Calculated properties

formula	system	method	remark	initial-state ΔBE(O 1s) vs. the O mean in the defect-free film [eV]	defect-induced initial-state shift in the O 1s binding energy of the same atom [eV]
amorphous In-Ga-Zn oxide (In:Ga:Zn = 4:1:1)	O atom (bonded to 2 In and 1 Zn; 3.12 Å from the defect) at interstitial H (charge +1; as a hydroxyl; nearest metals Ga at 2.6 Å, In at 2.6 Å, In at 2.8 Å, In at 3.0 Å and In at 3.3 Å)	DFT-r2SCAN	not checked against measurements; a learned potential made the glass; the structure isn't a minimum in HSE06; includes a lasting rearrangement of the glass; without the cell's charged background, about 0.2 eV higher per unit of positive charge; with the core hole its sign may differ	-0.48	0.28
In-Zn-O in the amorphous phase (In:Zn at. ratio 1:3)	O atom (bonded to 1 In and 3 Zn; 3.91 Å from the defect) at interstitial H (charge -1; as H on metal; nearest metals Zn at 1.5 Å, Zn at 1.8 Å, Zn at 2.1 Å, Zn at 2.7 Å and Zn at 3.1 Å)	DFT-r2SCAN	not checked against measurements; a learned potential made the glass; usually not the lowest form at this charge; without the cell's charged background, about 0.2 eV higher per unit of positive charge; with the core hole its sign may differ	0.13	0.01
In-Zn-O in the amorphous phase (In:Zn at. ratio 2:1)	O atom (bonded to 4 In; 3.43 Å from the defect) at interstitial H (charge +1; as a hydroxyl; nearest metals Zn at 2.3 Å, In at 2.6 Å, In at 2.7 Å, In at 2.8 Å and In at 3.0 Å)	DFT-r2SCAN	not checked against measurements; a learned potential made the glass; without the cell's charged background, about 0.2 eV higher per unit of positive charge; with the core hole its sign may differ	0.05	0.13
Ga-Zn-O in the amorphous phase (Ga:Zn at. ratio 1:1)	O atom (bonded to 2 Ga and 2 Zn; to 2 Ga and 1 Zn without the defect; 3.46 Å from the defect) at an O vacancy holding one H (charge -1; as H on metal; the missing O was bonded to 2 Ga and 1 Zn; nearest metals Zn at 1.7 Å, Ga at 1.7 Å, Ga at 2.1 Å, Zn at 3.4 Å and Ga at 3.5 Å)	DFT-r2SCAN	not checked against measurements; a learned potential made the glass; metals trap two of the electrons; without the cell's charged background, about 0.2 eV higher per unit of positive charge; with the core hole its sign may differ	0.27	-0.02
In-Ga-O in the amorphous phase (In:Ga at. ratio 1:5)	O atom (bonded to 3 Ga; 2.83 Å from the defect) at an O vacancy holding one H (charge -1; as H on metal; the missing O was bonded to 1 In and 2 Ga; nearest metals In at 1.8 Å, Ga at 2.0 Å, Ga at 2.2 Å, Ga at 3.3 Å and Ga at 3.5 Å)	DFT-r2SCAN	not checked against measurements; a learned potential made the glass; metals trap two of the electrons, and in HSE06 such forms are almost never as stable as charge +1; without the cell's charged background, about 0.2 eV higher per unit of positive charge; with the core hole its sign may differ	-0.09	-0.13
a-In–Ga–Zn–O with cation ratio In:Ga:Zn = 2:1:2	O atom (bonded to 2 In, 1 Ga and 1 Zn; 3.73 Å from the defect) at interstitial H (charge -1; as a hydroxyl; nearest metals Zn at 2.6 Å, Zn at 2.7 Å, In at 2.7 Å, Ga at 3.0 Å and Zn at 3.2 Å)	DFT-r2SCAN	not checked against measurements; a learned potential made the glass; it may ionize in a larger cell; metals trap two of the electrons, and in HSE06 such forms are almost never as stable as charge +1; includes a lasting rearrangement of the glass; without the cell's charged background, about 0.2 eV higher per unit of positive charge; with the core hole its sign may differ	0.02	-0.03
Ga-Zn-O in the amorphous phase (Ga:Zn at. ratio 1:5)	O atom (bonded to 4 Zn; 3.20 Å from the defect) at an O vacancy (charge 0; the missing O was bonded to 1 Ga and 3 Zn; nearest metals Zn at 1.6 Å, Ga at 1.6 Å, Zn at 2.4 Å, Zn at 2.4 Å and Ga at 3.2 Å)	DFT-r2SCAN	not checked against measurements; a learned potential made the glass; with the core hole its sign may differ	0.04	0.11
Ga-Zn-O in the amorphous phase (Ga:Zn at. ratio 5:1)	O atom (bonded to 2 Ga and 1 Zn; 3.84 Å from the defect) at interstitial H (charge +1; as a hydroxyl; nearest metals Ga at 2.4 Å, Zn at 2.6 Å, Ga at 2.6 Å, Zn at 3.1 Å and Ga at 3.1 Å)	DFT-r2SCAN	not checked against measurements; a learned potential made the glass; includes a lasting rearrangement of the glass; without the cell's charged background, about 0.2 eV higher per unit of positive charge; with the core hole its sign may differ	-0.23	0.04
a-In–Ga–Zn–O with cation ratio In:Ga:Zn = 2:3:1	O atom (bonded to 2 In and 2 Ga; to 1 In and 2 Ga without the defect; 3.32 Å from the defect) at interstitial H (charge -1; as a hydroxyl; nearest metals Zn at 2.3 Å, Zn at 2.4 Å, In at 2.6 Å, Ga at 2.6 Å and Ga at 2.7 Å)	DFT-r2SCAN	not checked against measurements; a learned potential made the glass; metals trap two of the electrons, and in HSE06 such forms are almost never as stable as charge +1; includes a lasting rearrangement of the glass; without the cell's charged background, about 0.2 eV higher per unit of positive charge; with the core hole its sign may differ	-0.16	-0.42
In-Zn-O in the amorphous phase (In:Zn at. ratio 1:1)	O atom (bonded to 1 In and 3 Zn; 3.59 Å from the defect) at an O vacancy (charge +2; the missing O was bonded to 1 In and 2 Zn; nearest metals Zn at 2.0 Å, Zn at 2.1 Å, In at 2.2 Å, Zn at 3.4 Å and Zn at 3.6 Å)	DFT-r2SCAN	not checked against measurements; a learned potential made the glass; without the cell's charged background, about 0.2 eV higher per unit of positive charge; with the core hole its sign may differ	-0.22	0.19
Ga-Zn-O in the amorphous phase (Ga:Zn at. ratio 1:2)	O atom (bonded to 2 Ga and 1 Zn; 3.38 Å from the defect) at an O vacancy holding two H (charge +2; as one H on metal and a hydroxyl; the missing O was bonded to 1 Ga and 3 Zn; nearest metals Zn at 1.7 Å, Zn at 2.0 Å, Zn at 2.9 Å, Ga at 3.0 Å and Zn at 3.1 Å)	DFT-r2SCAN	not checked against measurements; a learned potential made the glass; includes a lasting rearrangement of the glass; without the cell's charged background, about 0.2 eV higher per unit of positive charge; with the core hole its sign may differ	-0.09	-0.19
In-Ga-O in the amorphous phase (In:Ga at. ratio 2:1)	O atom (bonded to 2 In and 2 Ga; 2.70 Å from the defect) at interstitial H (charge -1; as H on metal; nearest metals Ga at 1.7 Å, In at 2.2 Å, In at 2.8 Å, Ga at 2.9 Å and Ga at 3.1 Å)	DFT-r2SCAN	not checked against measurements; a learned potential made the glass; the structure isn't a minimum in HSE06; usually not the lowest form at this charge; without the cell's charged background, about 0.2 eV higher per unit of positive charge; with the core hole its sign may differ	0.63	0.29
In-Ga-O in the amorphous phase (In:Ga at. ratio 3:1)	O atom (bonded to 3 In; to 4 In without the defect; 2.77 Å from the defect) at an O vacancy holding one H (charge +1; as H on metal; the missing O was bonded to 4 In; nearest metals In at 1.9 Å, In at 2.3 Å, In at 2.6 Å, In at 2.8 Å and In at 3.3 Å)	DFT-r2SCAN	not checked against measurements; a learned potential made the glass; without the cell's charged background, about 0.2 eV higher per unit of positive charge; with the core hole its sign may differ	-0.62	-0.17
a-In–Ga–Zn–O with cation ratio In:Ga:Zn = 1:3:6	O atom (bonded to 4 Zn; 2.51 Å from the defect) at interstitial H (charge +1; as a hydroxyl; nearest metals Ga at 2.2 Å, Zn at 2.3 Å, Zn at 2.3 Å, Zn at 2.7 Å and Zn at 2.8 Å)	DFT-r2SCAN	not checked against measurements; a learned potential made the glass; includes a lasting rearrangement of the glass; without the cell's charged background, about 0.2 eV higher per unit of positive charge; with the core hole its sign may differ	-0.04	0.05
a-In–Ga–Zn–O with cation ratio In:Ga:Zn = 3:2:1	O atom (bonded to 3 In; 3.18 Å from the defect) at an O vacancy holding one H (charge -1; as H on metal; the missing O was bonded to 2 In and 2 Ga; nearest metals Ga at 1.6 Å, Ga at 1.7 Å, In at 2.5 Å, In at 2.9 Å and In at 3.5 Å)	DFT-r2SCAN	not checked against measurements; a learned potential made the glass; metals trap two of the electrons, and in HSE06 such forms are almost never as stable as charge +1; includes a lasting rearrangement of the glass; without the cell's charged background, about 0.2 eV higher per unit of positive charge; with the core hole its sign may differ	0.06	0.27
a-In–Ga–Zn–O with cation ratio In:Ga:Zn = 2:1:3	O atom (bonded to 2 In and 2 Zn; 2.94 Å from the defect) at an O vacancy with one H 2.2 Å away (charge -1; as H on metal; the missing O was bonded to 1 Ga and 2 Zn; the metals nearest to the vacant site are In at 1.6 Å, In at 1.8 Å, Ga at 2.5 Å, Zn at 2.6 Å and Zn at 3.2 Å)	DFT-r2SCAN	not checked against measurements; a learned potential made the glass; the structure isn't a minimum in HSE06; metals trap two of the electrons, and in HSE06 such forms are almost never as stable as charge +1; includes a lasting rearrangement of the glass; without the cell's charged background, about 0.2 eV higher per unit of positive charge; with the core hole its sign may differ	0.14	0.12
Ga-Zn-O in the amorphous phase (Ga:Zn at. ratio 2:1)	O atom (bonded to 2 Ga and 1 Zn; 2.54 Å from the defect) at interstitial H (charge -1; as a hydroxyl; nearest metals Zn at 2.4 Å, Ga at 2.4 Å, Ga at 2.4 Å, Zn at 2.5 Å and Ga at 2.6 Å)	DFT-r2SCAN	not checked against measurements; a learned potential made the glass; metals trap two of the electrons; includes a lasting rearrangement of the glass; without the cell's charged background, about 0.2 eV higher per unit of positive charge; with the core hole its sign may differ	-0.96	-0.56
amorphous InGaZnO$_{4}$ cooled from the melt at 3 K/ps	O atom (bonded to 2 Ga and 1 Zn; 3.91 Å from the defect) at interstitial H (charge -1; as a hydroxyl; nearest metals Zn at 2.5 Å, In at 2.5 Å, Zn at 2.5 Å, In at 2.6 Å and Zn at 2.6 Å)	DFT-r2SCAN	not checked against measurements; a learned potential made the glass; it may ionize in a larger cell; metals trap two of the electrons, and in HSE06 such forms are almost never as stable as charge +1; includes a lasting rearrangement of the glass; without the cell's charged background, about 0.2 eV higher per unit of positive charge; with the core hole its sign may differ	0.47	-0.31
a-In–Ga–Zn–O with cation ratio In:Ga:Zn = 1:3:2	O atom (bonded to 1 Ga and 2 Zn; 3.56 Å from the defect) at interstitial H (charge -1; as a hydroxyl; nearest metals Zn at 2.4 Å, Zn at 2.4 Å, Zn at 2.4 Å, Ga at 2.6 Å and In at 2.7 Å)	DFT-r2SCAN	not checked against measurements; a learned potential made the glass; metals trap two of the electrons, and in HSE06 such forms are almost never as stable as charge +1; includes a lasting rearrangement of the glass; without the cell's charged background, about 0.2 eV higher per unit of positive charge; with the core hole its sign may differ	-0.44	-0.16
a-In–Ga–Zn–O with cation ratio In:Ga:Zn = 1:4:1	O atom (bonded to 1 In and 2 Ga; to 3 Ga without the defect; 2.86 Å from the defect) at an O vacancy (charge +2; the missing O was bonded to 1 In and 2 Ga; nearest metals In at 1.8 Å, Ga at 2.2 Å, Ga at 2.5 Å, In at 3.2 Å and Ga at 3.5 Å)	DFT-r2SCAN	not checked against measurements; a learned potential made the glass; includes a lasting rearrangement of the glass; without the cell's charged background, about 0.2 eV higher per unit of positive charge; with the core hole its sign may differ	-0.06	0.45
Ga$_{2}$O$_{3}$ (amorphous)	O atom (bonded to 3 Ga; 3.62 Å from the defect) at an O vacancy with one H 2.4 Å away (charge -1; as H on metal; the missing O was bonded to 4 Ga; the metals nearest to the vacant site are Ga at 1.2 Å, Ga at 1.5 Å, Ga at 3.2 Å, Ga at 3.4 Å and Ga at 3.4 Å)	DFT-r2SCAN	not checked against measurements; a learned potential made the glass; metals trap two of the electrons; without the cell's charged background, about 0.2 eV higher per unit of positive charge; with the core hole its sign may differ	0.17	-0.13
a-In–Ga–Zn–O with cation ratio In:Ga:Zn = 10:1:1	O atom (bonded to 3 In and 1 Ga; 3.94 Å from the defect) at interstitial H (charge +1; as a hydroxyl; nearest metals Zn at 2.5 Å, In at 2.8 Å, In at 2.9 Å, In at 2.9 Å and In at 3.0 Å)	DFT-r2SCAN	not checked against measurements; a learned potential made the glass; without the cell's charged background, about 0.2 eV higher per unit of positive charge; with the core hole its sign may differ	0.61	0.08
amorphous In-Ga oxide (In:Ga = 1:1)	O atom (bonded to 3 In and 1 Ga; 3.20 Å from the defect) at an O vacancy holding two H (charge +2; as one H on metal and a hydroxyl; the missing O was bonded to 2 In and 1 Ga; nearest metals Ga at 1.8 Å, In at 2.3 Å, In at 2.9 Å, In at 3.7 Å and Ga at 3.7 Å)	DFT-r2SCAN	not checked against measurements; a learned potential made the glass; without the cell's charged background, about 0.2 eV higher per unit of positive charge; with the core hole its sign may differ	0.85	0.23
amorphous In2O3	O atom (bonded to 4 In; 3.46 Å from the defect) at an O vacancy holding one H (charge +1; as H on metal; the missing O was bonded to 3 In; nearest metals In at 2.1 Å, In at 2.2 Å, In at 2.3 Å, In at 3.1 Å and In at 3.2 Å)	DFT-r2SCAN	not checked against measurements; a learned potential made the glass; without the cell's charged background, about 0.2 eV higher per unit of positive charge; with the core hole its sign may differ	0.23	0.06